- gas-phase dissociative ionization e⁻ + La(NMe2)2(OH) → La(NMe2)2⁺ + OH + 2 e⁻: CCSD(T)//ωB97X-D3(BJ) (remark: not checked against measurements) thermochemical threshold energy at 0 K 9.79 eV
- a free-standing (0001) film of 7 cation layers cut from α (corundum, R-3c) Al2O3, indexed on a 4.8 × 4.8 × 13.0 Å cell, 2×2 cell, bare, doped with 1 Ga for Al per 78 Å² cell, dopants in the second cation layer: r2SCAN+rVV10 (remark: not checked against measurements; the k-mesh can miss a band edge) ionisation energy (face near the dopants) 6.63 eV, ionisation energy (far face) 6.65 eV, electron affinity (face near the dopants) 1.30 eV, electron affinity (far face) 1.32 eV, theoretical band gap (counting any surface states) 5.33 eV
- gaseous SeF3, name: selenium trifluoride: binary-encounter-Bethe (BEB) theory on G0W0 levels//ωB97X-D3(BJ) (remark: not checked against measurements) total electron-impact ionization cross section at 100 eV 6.98 Å², total electron-impact ionization cross section at 200 eV 6.25 Å², total electron-impact ionization cross section at 500 eV 4.05 Å², total electron-impact ionization cross section at 1000 eV 2.56 Å²
- the reaction CCHCC* → CHCC* + C* on Al/Cu-terminated θ-CuAl2(101): r2SCAN+rVV10//rev-vdW-DF2 (remark: not checked against measurements; the surface itself rearranges) reaction energy (each species adsorbed separately) -0.10 eV
- monoclinic ZrO2(001) fluorinated with 7.5 bridging F/nm², recoil ejection of O from the surface, momentum imparted along the outward normal to O lying 1.75 Å below the uppermost atom and held to the surface by 3 O-Zr bonds, 1.07 nm² surface cell at 0 K: r2SCAN molecular dynamics (remark: not checked against measurements) threshold recoil energy 11.9 eV, ratio of the threshold recoil energy to the frozen-atom removal energy 1.24
- interstitial H near the interface of Al2O3 on In-terminated InP(001), 0.7 Å into the amorphous Al2O3 from interface 2, the lower cation-terminated (001) face of InP against Al2O3, bonded to 1 O at charge +1, bonded to 1 In at charge -1: HSE06 (remark: one site in one model; the H stays a proton, with its electrons on the stack's own atoms; this method missed its lab check) isotropic In-115 hyperfine coupling of the atom with the most spin (charge state 0) 7369.3 MHz
- amorphous In-Ga-Zn-O (In:Ga:Zn = 1:4:1), In atom (bonded to 6 O; 2.82 Å from the defect) at interstitial H (charge -1; as a hydroxyl; nearest metals Ga at 2.4 Å, Ga at 2.7 Å, In at 2.8 Å, In at 3.0 Å and Ga at 3.1 Å): r²SCAN (remark: such values missed their lab check, which had only other elements; a learned potential made the glass; metals trap two of the electrons, and in HSE06 such forms are almost never as stable as charge +1) quadrupole coupling C_Q of ¹¹⁵In 303 MHz, field-gradient asymmetry η 0.34
- HCHO adsorbed on the Al-terminated Ni2Al3(10-11) surface: optB88-vdW//rev-vdW-DF2 (remark: the same calculation in rev-vdW-DF2 missed its lab check) adsorption energy (negative if bound) -2.69 eV, formation energy (against CH4(g), H2O(g) and H2(g)) -0.43 eV
- amorphous In-Ga-Zn-O (In:Ga:Zn = 3:1:1), O atom (bonded to 2 In and 1 Ga; 2.36 Å from the defect) at interstitial H (charge +1; as a hydroxyl; nearest metals In at 2.6 Å, In at 2.6 Å, In at 2.6 Å, Ga at 2.7 Å and In at 2.8 Å): LAK on r2SCAN geometries (remark: such values missed their lab check; a learned potential made the glass; includes a lasting rearrangement of the glass) quadrupole coupling C_Q of ¹⁷O 3.67 MHz
- amorphous In-Ga-Zn-O (In:Ga:Zn = 1:2:1), O atom (bonded to 1 In, 2 Ga and 1 Zn at 1.84 to 2.33 Å), no defects, quench #8: r2SCAN with semicore states (remark: such values missed their lab check; a learned potential made the glass) quadrupole coupling C_Q of ¹⁷O -3.51 MHz
- Cu substituting for Sc at the coincidence interface of Al3Sc(111) with N-terminated WC-type TaN(0001), one solute atom per 0.87 nm², matched at 1:4 surface cells, rotated by 0°, TaN strained by -1.6% and -1.6%: r²SCAN (remark: this method missed its lab check; an idealized interface, with no sites tried inside the TaN; the conductor would break within itself first; the fracture surfaces are metastable) Rice-Wang change in the work of separation per solute atom (negative if embrittling) (solute on the Al3Sc fracture surface) 0.00 eV, change in the work of separation per area (solute on the Al3Sc fracture surface) 0.00 J/m²
- β-Si3N4, Pd(Si) defect, charge +1, spin 1/2, about Cs symmetry, nucleus: Pd with 4 N at 1.83 to 1.98 Å, part of the defect and with the most spin: DD-PBE0 on HSE06 geometries net spin on the atom (in its Voronoi cell) 0.338 electrons